First-principles data

crystal & space group & theory & remark & result \\
\hline
Hf4Co2Bi5 & P2/m & r2SCAN+rVV10 & - & electronic density of states at the Fermi level N(EF) 0.45 per eV per atom \\
AlInSb2 & R3m & r2SCAN+rVV10 & - & nearest-neighbour bond length d(Al–Sb) 2.66 Å; nearest-neighbour bond length d(In–Sb) 2.78 Å \\
HfTi2Ga & Cmcm & DFT (r2SCAN) & metallic, and in good metals electrons carry most of the heat & B/G ratio 2.26; longitudinal wave speed cL 4.89 km/s; sound velocity vT (shear mode) 2.58 km/s; vm 2.88 km/s; characteristic Debye temperature Θ 328 K; minimum lattice thermal conductivity κ_min 0.81 W/m·K \\
NbZr2Hf3N6 & C2/m & DFT (r2SCAN) & - & ⟨V_Bader⟩(Hf) 10.6 Å3; ⟨V_Bader⟩(Zr) 11.4 Å3; ⟨V_Bader⟩(Nb) 13.2 Å3; ⟨V_Bader⟩(N) 12.0 Å3 \\
C7H5Cl2NO & P-1 & r2SCAN+rVV10 & - & E_form -0.07 eV atom⁻¹ \\
AlAg3Ca4 & Pmm2 & DFT (r2SCAN) & - & lightness in the CIE L*a*b* color space 86; colour parameter a* -2; color parameter b* 4; CIELAB chroma 5 \\
SrBaGeSe4 & P21/m & hybrid DFT (HSE06) & - & calculated VBM–CBM gap 2.46 eV \\
PtNi8W2 & C2/m & DFT (r2SCAN) & - & mean Bader charge on tungsten atoms 0.94 e; mean Bader charge on nickel atoms -0.12 e; mean Bader charge on platinum atoms -0.91 e \\